Calculated properties

crystal; symmetry; method; transverse wave speed c_T in a polycrystalline solid [km/s]; Debye temperature from elastic constants [K]
SnRb₂Sb₂; Ibam; r2SCAN meta-GGA; 1.223; 115.7
NiIr₃Si₂; Ibam; MACE-MPA-0 (machine-learned potential); 2.463; 336.9
Zn₄CoMn₅; P4/mmm; DFT (PBEsol); 2.958; 424.2
Cu₃Ni₁₂Co; P4/mmm; r2SCAN meta-GGA; 3.174; 479.9
MgHg2Zn3Te6; Pmm2; DFT (PBEsol); 1.666; 177.2
InFe₇CN; P4/nmm; MACE-MPA-0 (machine-learned potential); 3.374; 501.2
CoNbZrSi₂; I4̄m2; DFT (PBEsol); 2.902; 389.5
SnCdAg₂Se₃Te; Amm2; PET-OMat-S (machine-learned potential); 1.438; 154.4